Calculated properties

Crystal & Symmetry & System & Theory & Result \\
\hline
ZnIn₂TiO₆ & Pmmn, no. 59 & - & r2SCAN & formation energy -2.24 eV atom⁻¹ \\
WGa₃ & Immm, no. 71 & - & r2SCAN & net magnetization 0.00 Bohr magnetons per atom \\
KTh₂O₂Te₂Cl & P4/nmm, no. 129 & - & r2SCAN+rVV10 & ρ_calc 6.92 g/cm^3; energy relative to competing phases 43 meV per atom; cohesive energy (E_coh) 5.90 eV atom⁻¹ \\
calcite-type InBO₃ & - & start: r²SCAN & G0W0 from r2SCAN & lowest direct r2SCAN+G0W0 bandgap 6.04 eV; Eg,dir − Eg (G0W0 on r2SCAN) 0.49 eV \\